AlBN2 (space group P-4m2) | MS2 | CBM effective mass: 0.41 m₀
rock-salt calcium selenide, -2% biaxial strain in the (001) plane | AM05 | calculated direct band gap: 2.741 eV [observed: unstrained CaSe (NaCl structure, Fm-3m): smallest direct gap = 4.9 eV (2 K, at X)]